Simulation summary

At the r2SCAN+rVV10 level, Cd3ZnAl8Te16 (P-4) shows a ΔEf of -0.6 eV/atom. According to r2SCAN meta-GGA, Y₃Al (Pm-3m, no. 221) has a ΔEf of -0.2 eV/atom. According to DFT (PBEsol), Sr₂AlSi₂ (I4/mmm, no. 139) has a ΔEf of 0.0 eV/atom. At the r2SCAN meta-GGA level, ZrRh₆Si₄ (P-6m2, no. 187) shows a ΔEf of -1.0 eV/atom. At the r2SCAN+rVV10 level, NaSnTeI (Pmm2, no. 25) shows a ΔEf of -0.9 eV/atom. According to r2SCAN meta-GGA, Ba₄Mg₃Ge₂₀ (Pm-3n, no. 223) has a ΔEf of -0.3 eV/atom. At the r2SCAN+rVV10 level, Tl₃BiF₆ (R3, no. 146) shows a ΔEf of -2.2 eV/atom. According to DFT (PBEsol), ThIr₃B₂ (P6/mmm, no. 191) has a ΔEf of -0.7 eV/atom. At the r2SCAN meta-GGA level, TaCoP (Pnma, no. 62) shows a ΔEf of -0.8 eV/atom. According to r2SCAN meta-GGA, NbSeCl (R3m, no. 160) has a ΔEf of -1.3 eV/atom. According to HSE06+D3, CdSbS₂Br (C2/m, no. 12) has a ΔEf of -0.6 eV/atom. At the r2SCAN meta-GGA level, Mg6AuGa2 (P-62c) shows a ΔEf of -0.3 eV/atom.